orthorhombic Mo₂WNbS₈ (Pmm2) | PBE+D3(BJ) | mean interatomic distance between niobium and its 6 nearest neighbouring atoms: 2.437 Å
monoclinic ordered Ta₀.₅Nb₀.₅Bi (Pc) | PBE | mean interatomic distance between niobium and its 6 nearest neighbouring atoms: 2.890 Å | mean interatomic distance between tantalum and its 6 nearest neighbouring atoms: 2.889 Å
NbTaS3Se (Pm) | PBE+D3(BJ) | mean interatomic distance between niobium and its 6 nearest neighbouring atoms: 2.502 Å
monoclinic ordered Ta₀.₇₅Nb₀.₂₅N (C2) | r2SCAN | mean interatomic distance between niobium and its 6 nearest neighbouring atoms: 2.239 Å | mean interatomic distance between tantalum and its 6 nearest neighbouring atoms: 2.230 Å
monoclinic Nb₂TaHf₂C₅ (C2/m) | r2SCAN | mean interatomic distance between niobium and its 6 nearest neighbouring atoms: 2.260 Å
monoclinic ordered Ta₀.₅Nb₀.₅As₀.₂₅P₀.₇₅ (Cm) | r2SCAN | mean interatomic distance between niobium and its 6 nearest neighbouring atoms: 2.558 Å | mean interatomic distance between tantalum and its 6 nearest neighbouring atoms: 2.559 Å
orthorhombic ordered Ta₀.₅Nb₀.₅AsO₅ (Pmc2₁) | PBE | mean interatomic distance between niobium and its 6 nearest neighbouring atoms: 1.979 Å
monoclinic TaNb₂TiO₈ (Pm) | r2SCAN | mean interatomic distance between niobium and its 6 nearest neighbouring atoms: 2.068 Å
orthorhombic VNb₂WO₈ (Pmmm) | PBE | mean interatomic distance between niobium and its 6 nearest neighbouring atoms: 2.045 Å
orthorhombic W₂NbO₈ (Amm2) | PBE | mean interatomic distance between niobium and its 6 nearest neighbouring atoms: 2.050 Å
Dy2TaNbO8 (P2) | PBEsol | mean interatomic distance between niobium and its 6 nearest neighbouring atoms: 2.019 Å
orthorhombic ordered PTa₀.₅Nb₀.₅O₄ (Immm) | PBEsol | mean interatomic distance between niobium and its 6 nearest neighbouring atoms: 2.098 Å
NbV2SnO8 (Immm) | r2SCAN | mean interatomic distance between niobium and its 6 nearest neighbouring atoms: 1.996 Å
monoclinic ordered Ta₀.₇₅Nb₀.₂₅Bi (C2) | PBE | mean interatomic distance between niobium and its 6 nearest neighbouring atoms: 2.888 Å | mean interatomic distance between tantalum and its 6 nearest neighbouring atoms: 2.889 Å